Calculated properties

LaFeSi in P4/nmm (+3% biaxial strain in the (100) plane) was studied in r2SCAN, where its cell volume per atom equals 21 Å3/atom. Within PBEsol, Al4IrRh3 in P4/mmm is found to have an incompressibility of 221 GPa. PdTa2S6 in C2/m ((100)-plane biaxial strain: +3%, cell clamped out of plane) was studied in r²SCAN+D3(BJ), where its strain energy equals 19.38 meV per atom and its mean biaxial stress (tension positive) equals 5.131 GPa. Within HSE06, Cu2ZnSnS4 in I-4 (at 16 GPa) is found to have a relative volume variation of -14.34 %. Within r2SCAN, WPt5 in P4/mmm is found to have a cell volume per atom of 15 Å3/atom. Within r2SCAN, ordered PbS0.5Te0.5 in Cm is found to have a ΔE vs. C2/m order of -8.551 meV per atom. ZnCdMg2O4 in P3m1 ((0001)-plane biaxial strain: +2.4%, cell clamped out of plane) was studied in HISS, where its computed minimum direct band gap equals 3.021 eV and its hole eff. mass (directional harmonic avg.) equals 1.260 m₀. SrNiCuAu in Pm (+0.5% biaxial strain in the (100) plane) was studied in HSE06, where its computed band-gap energy equals 0.0 eV.